Calculated properties

crystal & space group & system & method & remark & result \\
\hline
fifth transition state in the aqueous cleavage of the Si-N bond of Si(NHSiH3)(NH2)2-NHSiH3 (a cluster model of silicon nitride) by two HF & - & 3 further explicit waters, etchant at 1 mol/L, its parts already together, associative path; at this point: H transfer & ωB97M-V/SMD//B3LYP-D4 & - & Wiberg bond index of the Si–N bond to the leaving group 0.45; IAO partial charge of the central Si 1.80 e; IAO atomic charge on the departing N atom -0.92 e \\
a-InGaO (In:Ga = 1:2) & - & O atom (bonded to 1 In and 2 Ga at 1.86 to 2.08 Å), undefected host, quenched structure no. 4 & LAK on r2SCAN geometries & such values missed their lab check; a learned potential made the glass & nuclear quadrupole coupling constant C_Q of ¹⁷O 3.95 MHz \\
HfZrO4 & Pc, No. 7 & defect pair of a substitutional W impurity at the Hf site and a substitutional Sr impurity at the Hf site (W_Hf–Sr_Hf), polar orthorhombic phase, Hf and Zr in alternate (001) planes, charge +1, spin 1/2, about C1 symmetry, nucleus: O with 1 Hf at 2.08 Å, 1 O at 2.08 Å, 1 Zr at 2.10 Å and 1 Sr at 2.32 Å, with the most spin & hybrid DFT (HSE06) & this charge is never the stable one & p-projected spin magnetization within the atom's PAW sphere 0.512 electrons \\
the aqueous equilibrium [Hf(OH)6]²⁻ + C9H7NO ⇌ [Hf(C9H6NO)(OH)5]²⁻ + H2O & - & ligand, in any protonation state: 8-hydroxyquinolinate & LC-ωPBE-D3(BJ)/SMD//B3LYP-D4 with no outer waters & not checked against measurements, and ωB97M-V/SMD's mean absolute error on binding constants is 9.3 log units & log K value for the reaction at 25 °C 1.2 \\
SH/H-terminated Ge(100)-(2×1) (one of each per dimer, all SH on the same side of the dimer row) & - & band of the skeletal bend at Hf bonded to three N and S (mixed with the skeletal bend at N bonded to two C and Hf; torsion of CH3 bonded to N; one mode per cell) at the reacting site after the step S-H* + Hf(NMe2)4 → S-Hf(NMe2)3* + HNMe2, cell covering 1.3 square nanometres & DFT-PBEsol & not checked against measurements; the product may have lower forms & IR intensity per cell from the dynamic dipole normal to the surface 7.3 km/mol \\
amorphous multicomponent oxide with In, Ga and Zn cations in a mole ratio of 1:4:1 & - & O atom (bonded to 3 In; 2.35 Å from the defect) at interstitial H (charge +1; as a hydroxyl; nearest metals Ga at 2.4 Å, In at 2.7 Å, Ga at 3.0 Å, Zn at 3.1 Å and Ga at 3.4 Å) & HSE06 on r2SCAN geometries & such values missed their lab check; a learned potential made the glass & nuclear quadrupole coupling constant C_Q of ¹⁷O 5.20 MHz \\
amorphous InGaZnO4 surface with OH at an areal density of 6.9 nm⁻² & - & surface Ga atom (bonded to 3 O, and to O of the adsorbate; 1.5 Å below the adsorbate-free surface's top heavy atom) beside the adsorbed product of the step O-SnBr3* + H2O → O-SnBr2(OH)* + HBr (earlier: SnBr4 binds at O-H and loses Br as HBr), adsorbate coverage of 0.86 per nm² & PBEsol ΔSCF on r2SCAN+rVV10 geometries & its lab check passed, but had no case like this; one small patch, and a learned potential made the glass; the surface is metastable, as it has a lower form; its calibration, in a metal, may not carry over; the product may have lower forms & Ga 2p3/2 core-level binding energy (CLBE, from the surface's pre-adsorption vacuum level, aligned to one measured peak) 1122.25 eV \\
MgO & - & defect pair of a substitutional B impurity at the Mg site and a substitutional B impurity at the Mg site (B_Mg–B_Mg), defect charge +1, electron spin 1/2, point symmetry ~C2 & r2SCAN on HSE06 geometries & this charge is never the stable one & combined contribution of all boron atoms to the net spin magnetisation 0.59 electrons; combined contribution of all magnesium atoms to the net spin magnetisation 0.03 electrons; combined contribution of all oxygen atoms to the net spin magnetisation 0.38 electrons \\
GaAs & - & defect pair of the Ga vacancy and a substitutional B impurity at the Ga site (V_Ga–B_Ga), charge -1, spin 1, about Cs symmetry, nucleus: As with 1 B at 2.16 Å and 3 Ga at 2.49 Å, 3.56 Å from the atom with the most spin & PBEsol on HSE06 geometries & the isotropic part lacks core polarization; in a test radical the isotropic part was over 25% off the all-electron value & ⁷⁵As isotropic hfcc 17.1 MHz; ⁷⁵As anisotropic hyperfine constant b (A∥ = a + 2b) 4.90 MHz \\
interstitial O near the interface of amorphous HfO2 on amorphous In2O3 & - & 2.4 Å into the amorphous HfO2 from interface 1, bonded to 1 Hf + 2 O at charge +2, bonded to 2 Hf + 2 In at charge -2 & hybrid DFT (HSE06) & one site in one model; the defect moves or rebonds away from this site & net spin moment, q = -1 1 μB; shortest interatomic distance from the O atom to a bonded neighbour, Hf, charge state -1 2.099 angstrom; net atomic charge on the O atom from IAO population analysis, charge state -1 -0.80 e; largest Hirshfeld atomic magnetic moment, on O, in charge state -1 0.51 μB \\
IrSi & Pnma, No. 62 & Co in solid solution, Δμ_i ≤ 0 and vacancy E_f ≥ 0 as the only bounds on the rich limits, no limits from other compounds & RPBE on r2SCAN geometries & the same calculation in r2SCAN missed its lab check & equilibrium activation energy Q for diffusion via Ir vacancies in the Ir-rich limit, measured from its lowest-energy site 4.15 eV; Si-rich equilibrium activation enthalpy of diffusion via V_Ir, with its most stable site as the zero of energy 2.82 eV \\
V_N–H complex near the Si3N4/polar Al0.25Ga0.75N interface & - & depth 1.4 Å in a-Si3N4 from interface 2 with the N face (000-1) of Al0.25Ga0.75N & hybrid DFT (HSE06) & one site in one model; this method missed its lab check & a_iso (29Si, atom with the most spin, q = +1) -609.2 MHz \\
cleavage of SiH3CH3* into SiH2CH3* + H* on a NiSi2(111) slab terminated by Si and pre-covered by 1.7 PF3 per nm² & - & 1.15 nm² of surface per periodic cell & r2SCAN+rVV10//rev-vdW-DF2 & the same calculation in rev-vdW-DF2 missed its lab check on clean surfaces' barriers; an adsorbed state may be short-lived & transition-state energy relative to the separately adsorbed products 1.76 eV \\
a regular As-As bond with added 2 F near the interface of Al2O3 on As-terminated In0.5Ga0.5As(001) & - & 1.2 Å into the In0.5Ga0.5As from interface 1, the upper As-terminated (001) face of In0.5Ga0.5As against Al2O3 & hybrid DFT (HSE06) & one site in one model; the passivant doesn't stay bonded at the defect; the defect moves or rebonds away from this site & net spin moment, q = -1 1 μB; largest Hirshfeld atomic magnetic moment, on As, in charge state -1 0.39 μB \\
orthorhombic (Pca2_1) Hf0.5Zr0.5O2(001) ferroelectric capacitor with Ti-terminated TiN(111) electrodes at zero bias & - & 8 cation planes thick, ordered alloy, rock-salt TiN strained to fit the film, single domain, polarization counted from cubic fluorite, with Ga in place of all the outermost cations and 1/2 O removed for each outermost cation at its top interface, at the top electrode & RPBE on r2SCAN+rVV10 geometries & the same calculation in r2SCAN+rVV10 missed its lab check; an interface reacted; includes any change in the interface's bonding & ferroelectric modulation of the electron barrier height (polarisation away from minus towards the electrode) 0.52 eV \\
a-InGaO (In:Ga = 1:5) & - & O atom (bonded to 1 In and 2 Ga; 2.44 Å from the defect) at interstitial H (charge -1; as H on metal; nearest metals Ga at 1.5 Å, Ga at 2.6 Å, Ga at 2.7 Å, In at 2.8 Å and Ga at 3.1 Å) & LAK on r2SCAN geometries & such values missed their lab check; a learned potential made the glass; usually not the lowest form at this charge; includes a lasting rearrangement of the glass & nuclear quadrupole coupling constant C_Q of ¹⁷O 4.99 MHz \\
clean AlN(10-10) & - & F atom (bonded to Al of the surface) of reacted F2 (split into 2 × F (on Al)), adsorbate coverage of 1.08 per nm² & PBEsol ΔSCF on r2SCAN+rVV10 geometries & its lab check passed, but had no case like this; other products may be lower & F 1s core-level binding energy (CLBE, from the surface's pre-adsorption vacuum level, aligned to one measured peak) 689.25 eV \\
a-InZnO (In:Zn = 2:1) & - & undefected host, quenched structure no. 8 & LAK ΔSCF on r2SCAN geometries & such values missed their lab check; a learned potential made the glass & shift in the average binding-energy separation (O 1s minus In 3d) with respect to crystalline In2O3 -0.08 eV; shift in the average binding-energy separation (O 1s minus Zn 2p) with respect to crystalline ZnO -0.40 eV \\
one bismuth atom on free-standing monolayer 1H-MoTe2 with oxygen in place of one tellurium of the upper face & - & - & RPBE on r2SCAN+rVV10 geometries & not checked against measurements; assumes that the spin changes freely & penetration barrier from above, relative to the landing site 3.18 eV; E_a for penetration of the sheet from below, from the landing site 3.19 eV \\
HfSiO4 & I41/amd & B on Si's site next to F on O's site, in its lowest form at each charge & DD-r2SCAN & the supercell may bias an open shell's anisotropy; not checked against measurements & gradient of formation energy against tensile biaxial strain, (001) plane, charge +1, p-type limit (E_F at VBM) 21 meV/%; rate of change of the formation energy with uniaxial-stress tensile strain along [100], q = +1, Fermi energy at the valence band edge, lowest value over orientations -43 meV/%; strain coefficient of the formation energy (tension positive) for uniaxial loading along [100] with free lateral relaxation, most positive over orientations, charge +1, Fermi level at E_V 62 meV/% \\
amorphous SiO2 structure of typical density obtained via bond-switching moves & - & reaction Si-O + HBr → Si-Br + H-O of one molecule with one Si-O bond, in the activated complex for reaction at Si in 4-fold O coordination, cleaving a typical 1.61 Å bond to O that links 2 Si at an angle of 146° & r2SCAN+rVV10 & the glass is a bond-switching model; the attacked bond doesn't fully break & atoms-in-molecules (AIM) charge on the Si undergoing attack 3.20 e; QTAIM charge of the leaving O atom -1.54 e; Bader effective charge of the Br atom originating from the molecule -0.59 e; Bader charge of the transferred hydrogen 0.58 e \\
a-InZnO (In:Zn = 5:1) & - & In atom (bonded to 5 O; 2.65 Å from the defect) at interstitial H (charge -1; as a hydroxyl; nearest metals Zn at 2.6 Å, In at 2.6 Å, In at 2.7 Å, In at 2.8 Å and In at 2.8 Å) & DFT (r2SCAN) & such values missed their lab check, which had only other elements; a learned potential made the glass; it may ionize in a larger cell; metals trap two of the electrons, and in HSE06 such forms are almost never as stable as charge +1; includes a lasting rearrangement of the glass & nuclear quadrupole interaction constant C_Q(¹¹⁵In) 311 MHz; EFG tensor asymmetry 0.43 \\
uncovered (111) face of copper & - & surface Cu atom (bonded to 9 Cu, and to O of the adsorbate; 0.1 Å above the adsorbate-free surface's top heavy atom; one of 2 alike) beside the adsorbed product of the step OH* → O* + H* (earlier: OH is adsorbed alone), adsorbate coverage of 1.14 per nm² & PBEsol ΔSCF on r2SCAN+rVV10 geometries & the product may have lower forms & E_B(Cu 2p3/2) (E_F = 0, calibrated to one experimental line) 932.44 eV; ΔBE(Cu 2p3/2) vs. the substrate peak -0.38 eV \\
CCO on the Al/Cu-terminated η2-CuAl(001) surface, with a the longest and b the shortest cell axis & - & - & optB88-vdW//rev-vdW-DF2 & the same calculation in rev-vdW-DF2 missed its lab check & formation energy relative to CH4(g), H2O(g) and H2(g) 2.90 eV \\
InP & F-43m, No. 216 & lattice P atom given an initial recoil energy, struck atom bonded to 4 In, 15.7 eV transferred, single event, 144 atoms per cell, 0 K, initial momentum along [0.17 -1 0.01], 48° off the direction to a bonded atom, In lying 4.6 Å downrange at a lateral offset of 1.7 Å & HSE06 on r2SCAN geometries & not checked against measurements & max. PE over trajectory frames (perfect lattice taken as zero) 12.91 eV \\
combined attack of HF(aq) and H3O⁺(aq) that cleaves the Si–N bond in silicon nitride modeled as the cluster SiF3-NHSi(NH2)3 & - & 3 additional explicit water molecules, 1 M preassociated etchant, associative pathway & LC-ωPBE-D3(BJ)/SMD//B3LYP-D4 & this method missed its lab check; ωB97M-V's Si-N barriers are far below those from measured etch rates & Gibbs free energy barrier at 25 °C (largest rise from the reactants or any preceding minimum) 39.7 kJ/mol; decadic logarithm of the Eyring–Polanyi rate per bond in s⁻¹ at 25 °C with the pre-formed etchant complex at 1 mol dm⁻³ 5.8 \\
InN (10-10) surface, otherwise clean & - & reaction OH* + H* → O* + H2(g) (elimination from an adsorbed fragment; the group's H leaves with the other site's H) at two bonded surface atoms (In-OH and N-H), cell cross-section 1.61 nm² parallel to the surface & HSE06-D3(BJ)//r2SCAN+rVV10 & not checked against measurements; the path's product lies well above the lowest; the surface rearranged as it relaxed & E_rxn to fully separated products 5.15 eV \\
amorphous In-Ga-Zn oxide (In:Ga:Zn = 1:3:2) & - & In atom (with a share of the trapped electrons; neighbours O at 2.15, 2.16 and 2.35 Å; nearest metal Ga at 2.74 Å; 1.79 Å from the defect) at an O vacancy (charge 0; the missing O was bonded to 1 In and 2 Ga; nearest metals Ga at 1.8 Å, In at 1.8 Å, Ga at 2.8 Å, Ga at 3.3 Å and Zn at 3.3 Å) & HSE06 ΔSCF on r2SCAN geometries & not checked against measurements; a learned potential made the glass & E_B(In 3d) − ⟨E_B(In 3d, defect-free film)⟩ -0.30 eV \\
ZnO & - & substitutional C impurity at the O site (C_O), spin state with total moment 2 μB for defect charge 0 and 1 μB for defect charge -1 & DD-r2SCAN & such values missed their lab check & full width at half maximum of the emission band at 0 K for hole capture at charge -1 0.39 eV \\
Pt(111) with adsorbed CH3CHCH2 & - & - & rev-vdW-DF2 & - & ZPE change on adsorption 0.05 eV; Bader net charge Q_ads 0.09 e; ΔΦ (after minus before adsorption) at one adsorbate per 1.29 nm² -0.59 eV; highest harmonic wavenumber of the adsorbate 3024 cm⁻¹ \\
luzonite Ga3AlAs4 & P-43m, No. 215 & substitutional Nb impurity at the Al site (Nb_Al), ordered phase of the alloy & hybrid DFT (HSE06) & - & minimum Nb–As interatomic distance in charge state +1 2.51 angstrom; niobium displacement from the lattice site in the +1 charge state 0.02 angstrom; minimum Nb–As interatomic distance in charge state 0 2.53 angstrom; niobium displacement from the lattice site in the 0 charge state 0.01 angstrom \\
amorphous multicomponent oxide with In, Ga and Zn cations in a mole ratio of 4:1:1 & - & O atom (bonded to 1 In, 1 Ga and 1 Zn; to 2 In, 1 Ga and 1 Zn without the defect; 3.31 Å from the defect) at an O vacancy holding one H (charge -1; as H on metal; the missing O was bonded to 4 In; nearest metals In at 1.8 Å, In at 2.1 Å, In at 2.5 Å, In at 2.5 Å and Ga at 3.4 Å) & LAK on r2SCAN geometries & such values missed their lab check; a learned potential made the glass; it may ionize in a larger cell; metals trap two of the electrons, and in HSE06 such forms are almost never as stable as charge +1 & nuclear quadrupole coupling constant C_Q of ¹⁷O 4.75 MHz \\